Calculated properties

[RPBE on r2SCAN geometries] hexagonal pentatitanium trisilicide (Ti5Si3) (P63/mcm, #193), cadmium atom occupying a silicon lattice site (remark: not checked against measurements): solution energy (against bulk Cd and bulk Si) = 2.95 eV
[DD-r2SCAN] zinc-blende GaP (F-43m), Pd on Ga's site, net spin 3 μB at charge 0 and 2 μB at charge -1 (remark: the spin is unsure): mass-weighted displacement ΔQ between the charge states (0/-1) = 2.50 amu^½ Å, largest displacement of an atom between the charge states (0/-1) = 0.13 Å
[r2SCAN+rVV10] Bi_3 on Ru(0001) with 1 ML of H in fcc hollows, unreacted with the surface (remark: this method missed its lab check): energy of the heaped or upright form less the flat-lying form = 2.51 eV
[HSE06 on r2SCAN geometries] cubic silicon carbide (SiC) (F-43m, #216), Si-site Ta in the core of the 30° Si-core Shockley partial, Burgers vector 1/6⟨112⟩, line along ⟨110⟩, glide plane (111), core structure: glide set, with its core atoms paired along the line, one defect per 12.3 Å of line (remark: the same calculation in r2SCAN missed its lab check in Si): binding energy to the dislocation (positive if they attract, charge +1) = 0.72 eV
[RPBE//r2SCAN+rVV10] Si3N4 (amorphous, surface NH2: 4.3 nm⁻², surface NH: 4.3 nm⁻²), etch step (*N)3Si(NH2) + HCl(g) → (*N)3SiCl + NH3(g) (HCl replacing NH2), at the Si that starts bonded to N at 1.72, N at 1.75, N at 1.77 and N at 1.77 Å, whose 1.72 Å bond breaks, 1.16 nm² cell (remark: not checked against measurements; its edge-sharing tetrahedra may be unusually reactive; one patch of a glass that a learned potential made; one site of one small amorphous model; the surface is metastable, as it has a lower form): reaction energy (from the separated reactants to the separated products) = -0.59 eV, reaction energy (from the separated reactants to the adsorbed products, before desorption) = -0.69 eV, desorption energy of the gaseous product = 0.09 eV
[DD-r2SCAN] bixbyite indium(III) oxide (Ia-3, #206), magnesium atom occupying an indium lattice site adjacent to an indium vacancy, on the In site with 6 O neighbours at a mean 2.18 Å and the In site with 6 O neighbours at a mean 2.19 Å, net spin 2 μB at charge 0 and 1 μB at charge -1 (remark: from an extrapolated curve; such values missed their lab check): relaxation energy (charge -1, from the geometry of charge 0) = 1.96 eV
[HSE06-D3(BJ)//r2SCAN+rVV10] bulk ZnF2 (P42/mnm), etch reaction ZnF2(s) + THF(g) → ZnF2(THF)(g) (remark: only r2SCAN+rVV10 has a lab check's verdict): overall reaction energy per atom removed = 1.78 eV
[DFT-r2SCAN] orthorhombic hafnium disilicide (HfSi2) (Cmcm, #63), C49 structure, axes c < a < b, in tension along [010], other stresses relaxed: distance between the Hf-Si neighbours that the load stretches most (at 0% tensile strain) = 2.952 Å, distance between the Hf-Si neighbours that the load stretches most (at 1% tensile strain) = 2.968 Å, distance between the Hf-Si neighbours that the load stretches most (at 2.5% tensile strain) = 2.992 Å, distance between the Hf-Si neighbours that the load stretches most (at 5% tensile strain) = 3.035 Å, distance between the Hf-Si neighbours that the load stretches most (at 7.5% tensile strain) = 3.081 Å, distance between the Hf-Si neighbours that the load stretches most (at 10% tensile strain) = 3.133 Å
[DFT-r2SCAN] interstitially incorporated Rh in amorphous HfAl2O5, charge +2, mean over cells' lowest sites (remark: this method missed its lab check; a learned potential made the glass): distance from Rh to its nearest atom = 2.02 Å
[DFT-HSE06] monoclinic HfO2 (P21/c), Ti on Hf's site next to Y on Hf's site, in its lowest form at each charge (remark: the pair may not be bound; the supercell may bias an open shell's anisotropy; not checked against measurements): change in formation energy at a hydrostatic volume change of -1.5% (charge -2, Fermi level at the valence band top) = 137 meV, change in formation energy at a hydrostatic volume change of +1.5% (charge -2, Fermi level at the valence band top) = -111 meV, change in formation energy at -2% biaxial strain in the (001) plane (charge -2, Fermi level at the valence band top) = 330 meV, change in formation energy at +2% biaxial strain in the (001) plane (charge -2, Fermi level at the valence band top) = -268 meV, change in formation energy at -1% strain under uniaxial stress along [100] (charge -2, Fermi level at the valence band top) = 107 meV, change in formation energy at +1% strain under uniaxial stress along [100] (charge -2, Fermi level at the valence band top) = -108 meV
[DFT-r2SCAN] BN (F-43m), interstitial Ge, in the lowest form on its migration path (remark: not checked against measurements): relaxation volume (charge 0) = 21.4 Å³
[DFT-r2SCAN] amorphous oxide of In and Ga in the atomic ratio 1:2, O atom (bonded to 1 In and 2 Ga; 2.24 Å from the defect) at an O vacancy holding one H (charge -1; as H on metal; the missing O was bonded to 3 Ga; nearest metals Ga at 1.6 Å, In at 2.2 Å, Ga at 2.3 Å, Ga at 2.9 Å and Ga at 3.4 Å) (remark: not checked against measurements; a learned potential made the glass; metals trap two of the electrons, and in HSE06 such forms are almost never as stable as charge +1; without the cell's charged background, about 0.2 eV higher per unit of positive charge; with the core hole its sign may differ): initial-state O 1s binding-energy shift (relative to its element's mean in the defect-free film) = -0.05 eV, initial-state O 1s binding-energy shift (relative to the same atom without the defect) = -0.39 eV
[transition-state theory on RPBE//r2SCAN+rVV10] clean, dimer-reconstructed Si0.5Ge0.5(100) with buckled dimers in a p(2×2) cell, etch step (*Ge)2(*SiF)GeF → (*Ge)2GeF2 + *Si (F moving from its neighbour; once the site has reacted with 1 F2), 1.22 nm² cell (remark: r2SCAN+rVV10 missed its lab check on barriers; one random arrangement of the alloy): log10 of the rate constant of crossing the barrier in s⁻¹ (25 °C) = -25.8, log10 of the rate constant of crossing the barrier in s⁻¹ (250 °C) = -9.0, log10 of the rate constant of crossing the barrier in s⁻¹ (600 °C) = -0.1
[B3LYP-D4/C-PCM] second transition state in the aqueous cleavage of the Ti-O bond of Ti(OH)3-OTi(OH)3 (a cluster model of TiO2) by NH2OH (by its O), 3 further explicit waters, etchant at 1 mol/L, a path on which the metal first binds the new group; at this point: Ti-O breaks: Ti-O distance (bond to the leaving group) = 2.829 Å, magnitude of the imaginary frequency = 50 cm-1
[PBEsol on r2SCAN geometries] Hf on Ti's site in amorphous Ti38B25N37, mean over sites (remark: not checked against measurements; a learned potential made the glass): substitution energy (against bulk Hf and bulk Ti) = 0.33 eV
[r2SCAN-D4/SMD//B3LYP-D4 with no outer waters] displacement of one H2O from aqueous [Mo(H2O)6]³⁺ by SO4²⁻ to form [Mo(SO4)(H2O)5]⁺, ligand, in any protonation state: sulfate (remark: the same calculation in ωB97M-V/SMD missed its lab check; the method's mean absolute error on like measurements is 10.1 log units): log10 of the binding constant at 25 °C = 19.3
[r2SCAN on r2SCAN+rVV10 geometries] free-standing ZrO2 slab (parent phase: monoclinic P21/c, orientation: (-111), cation layers: 6), bare, doped with 1 Be for Zr and 1 O vacancy per 44 Å² cell, dopants in the outermost cation layer (remark: not checked against measurements): solution energy (taking up wurtzite BeO and giving off monoclinic ZrO2) = 1.067 eV per Be, change on doping in the vacuum-level step (face near the dopants minus far face) = 0.26 eV
[TASK on r2SCAN geometries] Fd-3m Si_(1−x)Zn_x with x = 1.56% (7.7×10²⁰ substitutional Zn atoms per cm³), periodic array of neutral dopants, at the undoped r2SCAN lattice, no spin-orbit coupling (remark: the same calculation in HSE06 missed its lab check): calculated change in the band gap on doping (between the host-like band edges) = -0.234 eV
[DFT-r2SCAN] O interstitial near the amorphous La2O3/amorphous SiO2 interface, 3.2 Å into the amorphous La2O3 from interface 1, bonded to 4 La + 1 O at charge +2, bonded to 4 La at charge -2 (remark: one site in one model; includes a wider rearrangement of the stack; the defect moves or rebonds away from this site; not converged with the cell's size; its depth differs with its charge; the same calculation in HSE06 missed its lab check): effective correlation energy U (charge 0) = 0.68 eV, effective correlation energy U (charge -1) = -0.79 eV
[DFT-r2SCAN] molybdenite (molybdenum disulphide) (P63/mmc, #194), rhenium atom occupying a molybdenum lattice site adjacent to a selenium atom occupying a sulfur lattice site, 2H polytype, at the measured lattice, charge +1, atom: Re with 5 S at 2.38 Å and 1 Se at 2.50 Å, part of the defect: Bader charge of Re (ground state) = 0.86 e
[DFT-HSE06] •N≡Si2Ga dangling bond with an added F, near the interface of Si3N4 on polar-face GaN, 1.3 Å into the amorphous Si3N4 from interface 1, the Ga face, (0001), of GaN against Si3N4 (remark: one site in one model; the site was built around H, so may be tight; a lower structure may be missing; the passivant doesn't stay bonded at the defect; the defect moves or rebonds away from this site; not checked against measurements): passivation reaction energy (negative if exothermic) exchanging atoms with F2 molecules (Fermi level at mid-gap of GaN) = -1.67 eV, passivation reaction energy (negative if exothermic) from HF, releasing 1/2 H2 (Fermi level at mid-gap of GaN) = 1.24 eV
[DFT (LDA)] AlN in the flat-layer P6_3/mmc-type hexagonal structure (planarity imposed), cation sites 6.25% occupied by Zr and 2.08% vacant for charge neutrality, clamped to the wurtzite phase's (0001) plane at +1% biaxial strain, one quasi-random Al44Zr3N48 cell (remark: not checked against measurements): energy relative to the wurtzite film = 228.3 meV per formula unit
[DFT-r2SCAN] interstitial H in the near-interface region of the Al2O3/In0.5Ga0.5As(110) system, 8.0 Å into the In0.5Ga0.5As from interface 2, the lower (110) face of In0.5Ga0.5As against Al2O3, bonded to 1 As at charge +1, bonded to 1 Ga at charge -1 (remark: one site in one model; a metastable level in HSE06; its depth differs with its charge; the same calculation in HSE06 missed its lab check): transition level above valence band of In0.5Ga0.5As (0/-1) = 0.08 eV
[DFT-r2SCAN] germanium-doped wurtzite Zn0.67Mg0.33O (4.17% of the cation sites) with 4.17% compensating cation vacancies, stress-free, one quasi-random Zn28Mg16Ge2O48 cell, single domain (remark: not checked against measurements): elastic constant C11 = 184 GPa, elastic constant C12 = 104 GPa, elastic constant C13 = 88 GPa, elastic constant C33 = 156 GPa, elastic constant C44 = 42 GPa